DFT results

aqueous cleavage of the Si-F bond of Si(OSiH3)(OH)2-F (a cluster model of fluorinated SiO2) by water, 3 further explicit waters, in pure water, associative path; ωB97M-V/SMD//B3LYP-D4 (remark: this method missed its lab check); gas-phase electronic part of the Gibbs energy barrier at 25 °C 15.6 kJ/mol; continuum solvation part of the Gibbs energy barrier at 25 °C 2.5 kJ/mol; zero-point part of the Gibbs energy barrier at 25 °C 6.3 kJ/mol; thermal enthalpy part of the Gibbs energy barrier at 25 °C -4.6 kJ/mol; entropic (-TΔS) part of the Gibbs energy barrier at 25 °C 53.2 kJ/mol
the gas-phase reaction Sb(OEt)3 + NH3 → Sb(NH2)(OEt)2 + EtOH; r2SCAN-D4//PBE0-D3(BJ) (remark: not checked against measurements; the barrier from the reactants' complex may be much higher); activation enthalpy at 298 K (one step, from separated reactants) 60.0 kJ/mol
single copper adatom on the silicon (100)-(2×1) surface with one chlorine atom bonded to every dimer atom; transition-state theory on HSE06//r2SCAN+rVV10 with r2SCAN+rVV10's prefactor (remark: the same calculation in r2SCAN+rVV10 missed its lab check on barriers; the adatom is metastable, as it's lower once it enters or rearranges the surface; may depend on the cell and k-mesh); rate per path of hopping in the easiest direction (25 °C) 5.4e+08 s⁻¹; rate per path of hopping in the easiest direction (100 °C) 3.4e+09 s⁻¹; rate per path of hopping in the easiest direction (250 °C) 2.7e+10 s⁻¹; rate per path of hopping in the easiest direction (400 °C) 8.8e+10 s⁻¹
a-In–Ga–Zn–O with cation ratio In:Ga:Zn = 1:1:2, Ga atom (bonded to 4 O; 2.84 Å from the defect) at interstitial H (charge +1; as a hydroxyl; nearest metals Zn at 2.3 Å, In at 2.6 Å, In at 2.8 Å, Ga at 2.8 Å and Zn at 3.3 Å); LAK on r2SCAN geometries (remark: such values missed their lab check; a learned potential made the glass); quadrupole coupling C_Q of ⁷¹Ga 12.9 MHz
amorphous HfO2 film surface with an areal OH density of 6.7/nm², reaction O-H* + MoO2Cl2 → O-MoO2Cl* + HCl, 1.19 nm² cell; r2SCAN+rVV10 (remark: one patch of a glass that a learned potential made); H-Cl distance at the transition state (a bond that the reaction forms) 1.53 Å; Mo-O distance at the transition state (a bond that the reaction forms) 1.86 Å; O-H distance at the transition state (a bond that the reaction breaks) 1.24 Å; Mo-Cl distance at the transition state (a bond that the reaction breaks) 3.66 Å; lower bound on the transition state's imaginary frequency 365 cm-1
Ni adatom defect in free-standing monolayer WSe2 (2H phase); hybrid DFT (HSE06) (remark: such values missed their lab check); transition level above valence band (+1/0) 0.66 eV; transition level below conduction band (+1/0) 1.42 eV; transition level relative to the vacuum level (+1/0) -4.82 eV
zinc blende Si0.5Ge0.5 (F-43m, no. 216), (Va(Si)–B(Si)) defect complex, an ordered alloy, in its lowest form at each charge; DFT (r2SCAN) (remark: not checked against measurements); lowest principal value of the elastic dipole (positive if it expands the crystal) (charge 0) -18.1 eV; middle principal value of the elastic dipole (positive if it expands the crystal) (charge 0) -11.3 eV; highest principal value of the elastic dipole (positive if it expands the crystal) (charge 0) -8.2 eV
interstitial H near the interface of pseudomorphic Al0.25Ga0.75N on GaN(0001), 2.5 Å into the Al0.25Ga0.75N from interface 1, the Ga face, (0001), of GaN against Al0.25Ga0.75N, bonded to 1 N at charge +1, bonded to 3 Ga at charge -1; hybrid DFT (HSE06) (remark: one site in one model; shallow levels aren't counted); stable charge with the Fermi level at the VBM of GaN 1 e; stable charge with the Fermi level at the CBM of GaN -1 e
free pair of neutral boron and nitrogen atoms, lowest electronic state found, head-on collision, by centre-of-mass energy; scalar-relativistic LDA (remark: not checked against measurements); distance of closest approach (at 1 eV) 0.948 Å; distance of closest approach (at 3 eV) 0.918 Å; distance of closest approach (at 10 eV) 0.841 Å; distance of closest approach (at 30 eV) 0.716 Å; distance of closest approach (at 100 eV) 0.516 Å; distance of closest approach (at 300 eV) 0.3293 Å
gaseous AlMe2(NMe2), name: (dimethylamido)dimethylaluminium; ωB97X-D3(BJ); zero-point energy 4.199 eV
rock salt Ga0.75Sc0.25N with Lu on 2.08% of the cation sites, stress-free, one quasi-random Ga35Sc12LuN48 cell; HSE06 on r2SCAN+rVV10 geometries (remark: this method missed its lab check); computed band gap (counting any defect levels) 2.63 eV
(110) SrO/BaO superlattice in the rock-salt structure, 2 and 2 cation planes in turn, stress-free, space group Pmmn, pseudocubic axes a ≤ b; PBEsol on r2SCAN+rVV10 geometries (remark: this method missed its lab check); optical permittivity along a 4.09; optical permittivity along b 4.09; optical permittivity along c 4.14
gas-phase reaction Nb(N(CH3)2)5 → Nb(N(CH3)2)4 + N(CH3)2; a collision-limit estimate on PBE0-D3(BJ) with Lindemann falloff (remark: not checked against measurements); log10 of an upper bound on the rate constant in s⁻¹ (300 °C, in 100 Pa of N2) 2.5
Sc_Mo defect 5.0 Å beneath the Si-terminated surface of tetragonal MoSi2(112); BEEF-vdW on rescaled rev-vdW-DF2 geometries (remark: the same calculation in rev-vdW-DF2 missed its lab check on pure metals); substitution energy (Sc taken from solid Sc, Mo returned to solid Mo) 1.46 eV
HF-aided aqueous reaction of water with the SiGe model cluster SiH2(GeH3)-GeH3 that breaks the Si–Ge bond, 3 further explicit waters, etchant at 1 mol/L, direct path with no adduct; LC-ωPBE-D3(BJ)/SMD//B3LYP-D4 (remark: this method missed its lab check; ωB97M-V's barriers for Ge and SiGe are far above those from measured etch rates); Gibbs energy barrier at 25 °C (largest rise from the reactants or any minimum reached first) 135.8 kJ/mol; log10 of the Eyring rate per bond in s⁻¹ (25 °C, 1 mol/L of etchant) -11.0
SiHMe3 adsorbed on bare anatase TiO2(101), coverage 0.86 per nm², intact; HSE06-D3//r2SCAN+rVV10 (remark: not checked against measurements); adsorption energy (negative if bound) -0.87 eV